First-principles data

We ran r2SCAN on Sn3ScCa4 [I4/mcm] and found that its mean Bader basin volume (Ca) is 16.2 Å³, its mean Bader basin volume (Sc) is 14.8 Å³ and its mean Bader basin volume (Sn) is 51.3 Å³.
When LaRhPtIn [P-3m1] is calculated with r2SCAN, the mean Bader basin volume (La) is 20.9 Å³, the mean Bader basin volume (Rh) is 21.2 Å³, the mean Bader basin volume (Pt) is 24.3 Å³ and the mean Bader basin volume (In) is 19.5 Å³.
We ran r2SCAN+rVV10 on HgCeTlSe3 [Cmcm] and found that its mean Bader basin volume (Tl) is 30.4 Å³, its mean Bader basin volume (Ce) is 20.9 Å³, its mean Bader basin volume (Hg) is 23.6 Å³ and its mean Bader basin volume (Se) is 32.9 Å³.
We ran r2SCAN on Pd9CuSn2 [P4/mmm] and found that its mean Bader basin volume (Pd) is 15.9 Å³, its mean Bader basin volume (Cu) is 11.6 Å³ and its mean Bader basin volume (Sn) is 15.3 Å³.